DFT results

fcc Ar by PET-OMat-S+D3(BJ) (machine-learned potential) → arithmetic mean of the Voigt and Reuss shear moduli 1.47 GPa, E_VRH 3.79 GPa, elastic stiffness c11 4.28 GPa, elastic stiffness c12 2.45 GPa, elastic stiffness c44 2.01 GPa, Poisson's ratio (Hill) 0.293 [experiment: shear modulus 1 GPa (solid, 76.8 K, Hill average of single-crystal elastic constants), Young's modulus 2.6 GPa (solid, 76.8 K, Hill average of single-crystal elastic constants), C11 2.33 GPa (fcc, single crystal, 82 K, Brillouin scattering), C12 1.37 GPa (solid, single crystal, 80 K), C44 2.25 GPa (fcc, 10 K), Poisson's ratio 0.25 (solid, 0 K, sonic)]
Li₂NiIn (F-43m), in the Li₂PtIn lattice by PET-OMat-S (machine-learned potential) → arithmetic mean of the Voigt and Reuss shear moduli 20.86 GPa, E_VRH 52.66 GPa, elastic stiffness c11 50.79 GPa, elastic stiffness c12 29.96 GPa, elastic stiffness c44 33.11 GPa, Poisson's ratio (Hill) 0.262
Zr₂P₂Te (Immm) by PET-OMat-S (machine-learned potential) → arithmetic mean of the Voigt and Reuss shear moduli 36.46 GPa, E_VRH 90.39 GPa, Poisson's ratio (Hill) 0.239, polycrystalline longitudinal sound velocity 4.670 km/s, polycrystalline transverse sound velocity 2.733 km/s, Debye temperature Θ_D from the average sound velocity 307.3 K
WCo4Al (F-43m) by MACE-MPA-0 (machine-learned potential) → arithmetic mean of the Voigt and Reuss shear moduli 83.79 GPa, E_VRH 222.5 GPa, elastic stiffness c11 300.6 GPa, elastic stiffness c12 172.9 GPa, elastic stiffness c44 100.5 GPa, Poisson's ratio (Hill) 0.328
TiCo₂PdSi₅ (P3m1) by PET-OMat-S (machine-learned potential) → arithmetic mean of the Voigt and Reuss shear moduli 46.21 GPa, E_VRH 125.7 GPa, elastic stiffness c11 210.5 GPa, elastic stiffness c12 119.2 GPa, elastic stiffness c13 126.2 GPa, elastic stiffness c33 189.5 GPa
MgIn₂Se₂Te₂ (C2) by PET-MAD-S 1.6 (machine-learned potential) → arithmetic mean of the Voigt and Reuss shear moduli 14.62 GPa, E_VRH 37.15 GPa, Poisson's ratio (Hill) 0.271, polycrystalline longitudinal sound velocity 3.087 km/s, polycrystalline transverse sound velocity 1.731 km/s, Debye temperature Θ_D from the average sound velocity 179.8 K
CsCaBi (P4/nmm), external pressure of 3 GPa by LDA → arithmetic mean of the Voigt and Reuss shear moduli 5.98 GPa, E_VRH 16.92 GPa, elastic stiffness c11 48.32 GPa, elastic stiffness c12 22.44 GPa, elastic stiffness c13 26.68 GPa
CaIn₂Po₄ (I422) by PET-MAD-S 1.6 (machine-learned potential) → arithmetic mean of the Voigt and Reuss shear moduli 7.37 GPa, E_VRH 20.11 GPa, elastic stiffness c11 26.94 GPa, elastic stiffness c12 24.47 GPa, elastic stiffness c13 17.15 GPa, elastic stiffness c33 56.74 GPa
PdCo4Ag (F-43m) by EAM (force field) → arithmetic mean of the Voigt and Reuss shear moduli 61.77 GPa, E_VRH 165.3 GPa, elastic stiffness c11 235.8 GPa, elastic stiffness c12 136.9 GPa, elastic stiffness c44 71.67 GPa, Poisson's ratio (Hill) 0.338
WC-type VC by MACE-MPA-0 (machine-learned potential) → arithmetic mean of the Voigt and Reuss shear moduli 115.8 GPa, E_VRH 308.3 GPa, elastic stiffness c11 449.8 GPa, elastic stiffness c12 184.3 GPa, elastic stiffness c13 209.1 GPa, elastic stiffness c33 707.7 GPa [experiment: VC (Fm-3m): shear modulus 157 GPa (298 K); VC (cubic, Fm-3m): Young's modulus 430 GPa]
Zr₃CoBi (P2₁/m) by PET-OMat-S (machine-learned potential) → arithmetic mean of the Voigt and Reuss shear moduli 38.69 GPa, E_VRH 100.8 GPa, Poisson's ratio (Hill) 0.303, polycrystalline longitudinal sound velocity 4.053 km/s, polycrystalline transverse sound velocity 2.156 km/s, Debye temperature Θ_D from the average sound velocity 257.5 K
Ag₅Cd₄ (I4/mmm) by PET-OMAD-S (machine-learned potential) → arithmetic mean of the Voigt and Reuss shear moduli 23.45 GPa, E_VRH 65.27 GPa, Poisson's ratio (Hill) 0.391, polycrystalline longitudinal sound velocity 3.599 km/s, polycrystalline transverse sound velocity 1.520 km/s, Debye temperature Θ_D from the average sound velocity 195.3 K
Y6ScAlN8 (P2/m) by PET-OMAD-S (machine-learned potential) → arithmetic mean of the Voigt and Reuss shear moduli 110.5 GPa, E_VRH 273.0 GPa, Poisson's ratio (Hill) 0.236, polycrystalline longitudinal sound velocity 7.515 km/s, polycrystalline transverse sound velocity 4.420 km/s, Debye temperature Θ_D from the average sound velocity 617.7 K
MnCoPd₂Pt₈ (I4mm) by MACE-MPA-0 (machine-learned potential) → arithmetic mean of the Voigt and Reuss shear moduli 65.84 GPa, E_VRH 179.6 GPa, elastic stiffness c11 277.6 GPa, elastic stiffness c12 196.0 GPa, elastic stiffness c13 189.4 GPa, elastic stiffness c33 277.6 GPa
Pt₂Cu₄Al (R3m) by EAM (force field) → arithmetic mean of the Voigt and Reuss shear moduli 37.24 GPa, E_VRH 102.8 GPa, elastic stiffness c11 202.0 GPa, elastic stiffness c12 116.6 GPa, elastic stiffness c13 105.8 GPa, elastic stiffness c33 221.9 GPa
RbK₂Cu₃As₂ (R-3m) by PET-MAD-S 1.6 (machine-learned potential) → arithmetic mean of the Voigt and Reuss shear moduli 14.28 GPa, E_VRH 36.59 GPa, elastic stiffness c11 44.88 GPa, elastic stiffness c12 16.04 GPa, elastic stiffness c13 18.74 GPa, elastic stiffness c33 56.15 GPa
MgHg₄Zn₂S₇ (Imm2) by SevenNet-l3i5+D3(BJ) (machine-learned potential) → arithmetic mean of the Voigt and Reuss shear moduli 15.11 GPa, E_VRH 41.87 GPa, Poisson's ratio (Hill) 0.386, polycrystalline longitudinal sound velocity 3.689 km/s, polycrystalline transverse sound velocity 1.590 km/s, Debye temperature Θ_D from the average sound velocity 186.8 K
LaAu5 (P6/mmm) by PET-OMat-S (machine-learned potential) → arithmetic mean of the Voigt and Reuss shear moduli 20.24 GPa, E_VRH 57.06 GPa, elastic stiffness c11 144.7 GPa, elastic stiffness c12 96.00 GPa, elastic stiffness c13 80.73 GPa, elastic stiffness c33 145.9 GPa
YZrGe (P4/nmm) by MACE-MPA-0 (machine-learned potential) → arithmetic mean of the Voigt and Reuss shear moduli 46.04 GPa, E_VRH 115.5 GPa, elastic stiffness c11 126.3 GPa, elastic stiffness c12 74.60 GPa, elastic stiffness c13 41.18 GPa, elastic stiffness c33 140.7 GPa
Hf₃NiN (Cmcm) by PET-OMAD-S (machine-learned potential) → arithmetic mean of the Voigt and Reuss shear moduli 83.73 GPa, E_VRH 214.6 GPa, Poisson's ratio (Hill) 0.282, polycrystalline longitudinal sound velocity 4.557 km/s, polycrystalline transverse sound velocity 2.513 km/s, Debye temperature Θ_D from the average sound velocity 336.3 K
In₃BP₂As₂ (Cmm2) by PET-OMat-S (machine-learned potential) → arithmetic mean of the Voigt and Reuss shear moduli 33.54 GPa, E_VRH 85.87 GPa, Poisson's ratio (Hill) 0.280, Vickers hardness predicted by an empirical model 5.065 GPa, polycrystalline longitudinal sound velocity 4.668 km/s, polycrystalline transverse sound velocity 2.580 km/s
MgO by LDA → arithmetic mean of the Voigt and Reuss shear moduli 135.9 GPa, E_VRH 322.9 GPa, elastic stiffness c11 325.5 GPa, elastic stiffness c12 96.34 GPa, elastic stiffness c44 152.2 GPa [experiment: shear modulus 129 GPa (isotropic-solid value), Young's modulus 303.4 GPa (ceramic), C11 293 GPa (single crystal), C12 91 GPa (rock-salt), C44 148 GPa (periclase, single crystal, 298 K)]
YSc₂Au₃ (P4/mmm) by PET-OMAD-S (machine-learned potential) → arithmetic mean of the Voigt and Reuss shear moduli 36.97 GPa, E_VRH 98.87 GPa, elastic stiffness c11 134.0 GPa, elastic stiffness c12 84.69 GPa, elastic stiffness c13 81.90 GPa, elastic stiffness c33 146.2 GPa
Mo₃PtNi₂ (Cmmm) by SevenNet-0 (machine-learned potential) (remark: doubtful: it relaxed to a cell whose proportions differ from the given one's by over 8%) → arithmetic mean of the Voigt and Reuss shear moduli 52.04 GPa, E_VRH 145.4 GPa, Poisson's ratio (Hill) 0.397, polycrystalline longitudinal sound velocity 5.037 km/s, polycrystalline transverse sound velocity 2.083 km/s, Debye temperature Θ_D from the average sound velocity 292.2 K
Ca₂CdO₃ (Immm), in the Ca₂MgO₃ lattice by PBEsol → arithmetic mean of the Voigt and Reuss shear moduli 80.32 GPa, E_VRH 209.1 GPa, Poisson's ratio (Hill) 0.302, polycrystalline longitudinal sound velocity 7.207 km/s, polycrystalline transverse sound velocity 3.840 km/s
FeTi₂Si₂ (Immm) by SevenNet-0 (machine-learned potential) → arithmetic mean of the Voigt and Reuss shear moduli 58.56 GPa, E_VRH 157.9 GPa, Poisson's ratio (Hill) 0.348, polycrystalline longitudinal sound velocity 7.154 km/s, polycrystalline transverse sound velocity 3.453 km/s, Debye temperature Θ_D from the average sound velocity 478.9 K
CuAu-I ordered InGaAs₂ (P-4m2) by PBEsol → arithmetic mean of the Voigt and Reuss shear moduli 32.72 GPa, E_VRH 83.38 GPa, elastic stiffness c11 110.3 GPa, elastic stiffness c12 26.20 GPa, elastic stiffness c13 46.85 GPa, elastic stiffness c33 92.76 GPa
Ta₇Cr (Pmmm) by MACE-MPA-0 (machine-learned potential) → arithmetic mean of the Voigt and Reuss shear moduli 58.89 GPa, E_VRH 161.9 GPa, Poisson's ratio (Hill) 0.375, polycrystalline longitudinal sound velocity 4.317 km/s, polycrystalline transverse sound velocity 1.933 km/s, Debye temperature Θ_D from the average sound velocity 250.7 K
chalcopyrite AgInTe₂ by PET-OMAD-S+D3(BJ) (machine-learned potential) → arithmetic mean of the Voigt and Reuss shear moduli 14.68 GPa, E_VRH 40.08 GPa, elastic stiffness c11 61.60 GPa, elastic stiffness c12 44.21 GPa, elastic stiffness c13 43.30 GPa, elastic stiffness c33 59.82 GPa
RbAg₂AuS₂ (C2/c) by MACE-MPA-0 (machine-learned potential) → arithmetic mean of the Voigt and Reuss shear moduli 4.47 GPa, E_VRH 11.81 GPa, highest Gamma-point phonon wavenumber of the calculated cell 358.0 cm-1, total energy with respect to the C2/m configuration with 67% unlike-atom pairs -0.552 meV/atom, Poisson's ratio (Hill) 0.321, polycrystalline longitudinal sound velocity 1.835 km/s
MnFePd2Ni4 (P4/mmm) by PET-OMat-S (machine-learned potential) → arithmetic mean of the Voigt and Reuss shear moduli 81.64 GPa, E_VRH 210.8 GPa, elastic stiffness c11 237.1 GPa, elastic stiffness c12 132.8 GPa, elastic stiffness c13 137.1 GPa, elastic stiffness c33 226.9 GPa
Al4Fe2IrRh (P4/mmm) by PET-OMat-S (machine-learned potential) → arithmetic mean of the Voigt and Reuss shear moduli 103.5 GPa, E_VRH 263.4 GPa, elastic stiffness c11 336.1 GPa, elastic stiffness c12 110.4 GPa, elastic stiffness c13 132.1 GPa, elastic stiffness c33 315.0 GPa